We ran r²SCAN on rhombohedral BiSc3Te2 (R-3m, #166) and found that its formation energy is -1.18 eV atom⁻¹.

We ran HSE06 on triclinic Ba4Pt3O9 (P1, #1) and found that its calculated smallest direct gap is 3.51 eV.

When an O vacancy (V(O)) in tetragonal MgGaAlO4 (P4122, #91) is calculated with the study of a defect (r2SCAN, against HSE06's band edges), the energy to form one oxygen vacancy in the most reducing (O-poor) limit, with the Fermi level at the centre of the band gap is 1.78 eV.

We ran r²SCAN on an interstitial Ca atom (Ca(i)) in monoclinic CsC2N5 (C2/c, #15) (remark: for that concentration alone) and found that its single-atom calcium binding energy in the host is 0.53 eV.